Computed values

Q: What does transition-state theory on HSE06-D3(BJ)//r2SCAN+rVV10 give for the reaction O-H* + acetone → O-(acetone·H)* on a-HfO2 with a surface OH coverage of 6.7 per nm² (1.19 nm² surface unit cell, gas-phase pressure of 10 Pa) (remark: r2SCAN+rVV10 missed its lab check on sticking probabilities; a lower path may exist; one patch of a glass that a learned potential made; with estimated vibrations)?
A: The lg(k/s⁻¹) for the reaction starting from the adsorbed state, 250 °C is 1.7.

Task: estimate the transition-state theory on ωB97M-V//r2SCAN+rVV10 result for the reaction [C6H5O3P]H* + Ru(EtCp)2 → [C6H5O3P]Ru(EtCp)* + EtCpH (Ru(EtCp)2 = bis(ethylcyclopentadienyl)ruthenium) at a full inhibitor layer of phenylphosphonic acid (bound by PhPO3H2 + OH* → PC6H6O3* + H2O; 3.4 per nm²), less one molecule per cell, on a-SiO2 with a surface OH coverage of 4.1 per nm² (1.45 nm² surface unit cell, gas-phase pressure of 10 Pa) (remark: not checked against measurements; an unconfirmed saddle; one patch of a glass that a learned potential made; the slab has a lower form; with estimated vibrations).
Answer: lg(k/s⁻¹) for the reaction starting from the adsorbed state, 250 °C -16.0

Q: What does transition-state theory on optB88-vdW//r2SCAN+rVV10 give for the reaction Mo(CO)6 → Mo(CO)5* + CO* at a full inhibitor layer of thiophene (bound by thiophene → C4H3S* + ½ H2; 3.9 per nm²) on TiN (100), bare (1.78 nm² surface unit cell, gas-phase pressure of 10 Pa) (remark: not checked against measurements; from a constrained structure, not a true saddle; its electronic state is in doubt; the inhibitors move aside, over an unknown barrier; with estimated vibrations)?
A: The lg(k/s⁻¹) for the reaction starting from the adsorbed state, 250 °C is -14.9.

Task: estimate the transition-state theory on optB88-vdW//r2SCAN+rVV10 result for the reaction [C4H9S]* + Hf(OtBu)4 → OtBu* + [C4H9S]Hf(OtBu)3 (Hf(OtBu)4 = tetrakis(tert-butoxo)hafnium) at a full inhibitor layer of butanethiol (bound by BuSH → C4H9S* + ½ H2; 6.1 per nm²) on clean W(110) (1.48 nm² surface unit cell, gas-phase pressure of 10 Pa) (remark: not checked against measurements; a surface atom is drawn up, over an unknown barrier; an inhibitor lifts off the surface, over an unknown barrier; from a constrained structure, not a true saddle; with estimated vibrations).
Answer: lg(k/s⁻¹) for the reaction starting from the adsorbed state, 250 °C -74.6

Q: What does transition-state theory on rev-vdW-DF2//r2SCAN+rVV10 give for the reaction [C4H9S]* + Co(CO)3(NO) → [C4H9S]Co(CO)2(NO)* + CO at a full inhibitor layer of butanethiol (bound by BuSH → C4H9S* + ½ H2; 6.1 per nm²) on clean Cu(111) (1.48 nm² surface unit cell, gas-phase pressure of 10 Pa) (remark: not checked against measurements; from a constrained structure, not a true saddle; with estimated vibrations)?
A: The lg(k/s⁻¹) for the reaction starting from the adsorbed state, 250 °C is -24.0.

Task: estimate the transition-state theory on r2SCAN+rVV10 result for the reaction MoF6 → MoF5* + F* at a full inhibitor layer of (dimethylamino)trimethylsilane (bound by SiMe3(NMe2) + H* → SiC3H9* + C2H7N; 2.7 per nm²) on a-Al2O3 with a surface OH coverage of 7.2 per nm² (1.11 nm² surface unit cell, gas-phase pressure of 10 Pa) (remark: not checked against measurements; one patch of a glass that a learned potential made; the slab has a lower form; with estimated vibrations).
Answer: lg(k/s⁻¹) for the reaction starting from the adsorbed state, 400 °C -5.7

Q: What does transition-state theory on rev-vdW-DF2//r2SCAN+rVV10 give for the reaction [C4H9S]* + CCTBA → [C4H9S]Co2(CO)5(C6H10)* + CO (CCTBA = dicobalt hexacarbonyl tert-butylacetylene) at a full inhibitor layer of butanethiol (bound by BuSH → C4H9S* + ½ H2; 5.7 per nm²) on bare Ru(0001) (1.57 nm² cell, gas at 10 Pa) (remark: not checked against measurements; from a constrained structure, not a true saddle; with estimated vibrations)?
A: The lg(k/s⁻¹) for the reaction starting from the adsorbed state, 250 °C is -62.9.